Calculated properties

At the HSE06 on r2SCAN geometries level, a Zn atom (bonded to 3 O and 1 H; to 4 O without the defect; 1.63 Å from the defect) at an O vacancy holding one H (charge -1; as H on metal; the missing O was bonded to 1 In, 1 Ga and 1 Zn; nearest metals Zn at 1.6 Å, Ga at 2.0 Å, In at 2.5 Å, Ga at 3.2 Å and Zn at 3.7 Å) in low-density amorphous InGaZnO4 (4.75 g/cm³) (remark: such values missed their lab check; a learned potential made the glass; metals trap two of the electrons, and in HSE06 such forms are almost never as stable as charge +1) shows a ⁶⁷Zn quadrupole coupling constant (C_Q) of -20.8 MHz.
According to optB88-vdW//rev-vdW-DF2, Nb(CH3)3Cl(ads) → Nb(CH3)3(ads) + Cl(ads) on Si-terminated NbSi2(10-12) (remark: this method puts whole depositions too far uphill; the surface itself rearranges) has a reaction energy with each species adsorbed separately of -0.55 eV.
According to r²SCAN, an O atom (bonded to 2 In, 1 Ga and 1 Zn; 3.57 Å from the defect) at an O vacancy holding one H (charge +1; as H on metal; the missing O was bonded to 2 In and 2 Zn; nearest metals In at 1.9 Å, Zn at 1.9 Å, In at 2.4 Å, Zn at 2.4 Å and Zn at 3.7 Å) in amorphous multicomponent oxide with In, Ga and Zn cations in a mole ratio of 2:1:3 (remark: such values missed their lab check; a learned potential made the glass) has a NQCC C_Q for ¹⁷O of -1.94 MHz and an asymmetry parameter of the nuclear quadrupole interaction of 0.77.
According to r2SCAN-D4//ωB97X-D3(BJ), the O⁻ + SiCl⁺ ion-pair channel of gas-phase SiOCl under electron impact (remark: not checked against measurements) has a thermochemical onset at 0 K of 11.81 eV.
According to r2SCAN+rVV10, a free-standing (101) film of 8 cation layers cut from polar orthorhombic (Pca21) HfO2 (polar axis c, 1×2 cell, with 1 × (OH⁻ added on the positive face and H⁺ added on the negative face) per 73 Å² cell) (remark: not checked against measurements; sensitive to the arrangement of H) has a vacuum level difference between the polar faces (positive minus negative) of -0.93 eV and an IP − IP_bare (each from the bulk valence band edge and averaged over both faces) of -0.14 eV.
At the DD-r2SCAN level, a molybdenum substitutional on indium in cubic In2O3 (lowest-energy structure taken separately for each charge) (remark: not checked against measurements) shows a defect relaxation volume in charge state +3 at E_F = E_VBM of 0.8 Å³, an Ω_rel for q = +3 with E_F at the conduction-band minimum of 17.9 Å³, a min. slope of formation energy vs. (001) biaxial tensile strain across orientational variants of the defect, q = +3, E_F = VBM of -26 meV/%, a (dE_f/dε_∥)_max over orientations, (001) biaxial strain, tension positive, q = +3, E_F = E_VBM of 0 meV/%, a strain sensitivity of the defect formation energy under [110] uniaxial tensile stress, signed minimum over orientations (q = +3, Fermi level at VBM) of -21 meV/% and a strain coefficient of the formation energy (tension positive) for uniaxial loading along [110] with free lateral relaxation, most positive over orientations, charge +3, Fermi level at E_V of 3 meV/%.
At the GGA-PBEsol level, Nb at the coincidence interface of Mo(110) with TiN(001) (one solute atom per 0.84 nm², matched at 12:10 surface cells, rotated by 26.2°, TiN strained by -1.9% and -4.1%) (remark: the same calculation in r2SCAN missed its lab check; an idealized interface, with no sites tried inside the TiN; the fracture surfaces are metastable) shows a free-surface minus interface segregation energy per solute atom (Rice-Wang, negative = embrittling), with the solute on the Mo fracture surface of 0.01 eV.
At the r²SCAN level, monoclinic (P21/c) Hf0.5Zr0.5O2 with Y on 6.25% of the cation sites, Ge on 3.12% of the cation sites and compensating vacancies on 1.56% of the O sites (stress-free, one quasi-random Zr15Hf14Y2GeO63 cell) (remark: not checked against measurements) shows an energy difference from the polar Pca2_1 phase, E − E(Pca2_1) of -42.6 meV per formula unit.